Simulation summary

compound  space group  functional  Re(ε) at 633 nm  ε″(633 nm)
YZr3Ru4  R-3m  DFT (r2SCAN)  1.3  20
ZnAlF6  R-3  DFT (r2SCAN)  0.32  0.94
Ta2Ru6B  Fm-3m  DFT (r2SCAN)  21  23
Al5InLa5  P-6m2, hexagonal  DFT (r2SCAN)  -2.4  25